DFT (r2SCAN) gives Ag interstitial in a-Ta75Si25 (largest-void insertion with ionic relaxation, mean of the per-site values) (remark: not checked against measurements; a learned potential made the glass) a heat of solution relative to bulk Ag of 2.40 eV. r²SCAN+rVV10 on rescaled r²SCAN geometries gives chlorine trapped by the tantalum vacancy in Ta2N (P-31m) (Cl adjacent to 5 Ta and 4 N, including the cost of creating the Ta vacancy, relative to gas-phase Cl2 and pure tantalum) (remark: not checked against measurements) a solution energy E_sol excluding zero-point energy of 2.92 eV and a heat of solution with the ZPE correction calculated in r2SCAN of 2.95 eV. r²SCAN+rVV10 predicts that one Kr atom in AlN in non-crystalline form (lowest-energy site in one cell, centered 0.79 Å from the nearest atom of the pristine glass, shortest contact Kr–Al 2.55 Å) (remark: not checked against measurements; a learned potential made the glass; bonds of the glass change) has an E_sol (vs. free gas, < 0 if bound) of 3.65 eV and a change in zero-point energy on dissolution of 0.03 eV. PBEsol on r²SCAN geometries predicts that interstitial Ru in Mo2C (Pbcn) (remark: not checked against measurements; a lower, disordered structure isn't counted) has a heat of solution of Ru from bulk ruthenium of 5.43 eV. PBEsol on r²SCAN geometries predicts that Ga interstitial in a-Si3N4 (charge +3, Fermi level at the gap centre, ⟨lowest-energy site⟩ averaged over the simulation cells) (remark: not checked against measurements; a learned potential made the glass; the guest binds to a flaw of the glass in some cells) has a heat of solution relative to bulk Ga of 2.60 eV and a formation energy with μ_Ga set to the energy of an isolated Ga atom of -0.46 eV. PBEsol on r²SCAN geometries gives interstitial W in MoN (Pnma) (remark: not checked against measurements; the perfect host can distort, which makes this less sure; it pushes an atom of Mo off its site) a heat of solution of W from bulk tungsten of 8.85 eV. rev-vdW-DF2 on r²SCAN+rVV10 geometries gives one H2 molecule in amorphous MgSiO3 (at one cell's lowest site, centred 2.22 Å from the nearest atom of the undisturbed glass, closest contact H to Mg 2.21 Å) (remark: not checked against measurements; a learned potential made the glass) an E_sol (vs. free gas, < 0 if bound) of -0.08 eV. r²SCAN+rVV10 on rescaled r²SCAN geometries predicts that fluorine trapped by the titanium vacancy in TiSi2 (Cmcm) (F next to 1 Si, host Si displaced off the lattice sites, including the vacancy's formation, F taken from F2 gas, removed Ti referred to the pure element) (remark: not checked against measurements) has a solution energy E_sol excluding zero-point energy of 1.48 eV and a heat of solution with the ZPE correction calculated in r2SCAN of 1.51 eV. r²SCAN+rVV10 on r²SCAN geometries predicts that Ru interstitial in a-La2O3 (q = 0, average of the lowest-energy sites of the cells) (remark: not checked against measurements; a learned potential made the glass; the glass settled further in some cells) has a heat of solution relative to bulk Ru of 2.04 eV and a formation energy with μ_Ru set to the energy of an isolated Ru atom of -4.63 eV. PBEsol on r²SCAN geometries gives the Cu interstitial (Cu_{i}) in Ta2C (P-3m1) (remark: not checked against measurements) a heat of solution of Cu from bulk copper of 4.04 eV. DD-PBE0 on r²SCAN geometries predicts that an interstitial Ir atom in fluorinated silicate glass (SiOF) containing 7% F (charge +3, Fermi level at the gap centre, ⟨lowest-energy site⟩ averaged over the simulation cells) (remark: not checked against measurements; the glass is a bond-switching model) has a formation energy with μ_Ir set to the energy of an isolated Ir atom of 4.23 eV. rev-vdW-DF2 on r²SCAN+rVV10 geometries predicts that one CO molecule in SiO2 in non-crystalline form (lowest-energy site in one cell, centered 3.2 Å from the nearest atom of the pristine glass, shortest contact C–O 3.10 Å) (remark: not checked against measurements; a learned potential made the glass) has an E_sol (vs. free gas, < 0 if bound) of -0.32 eV.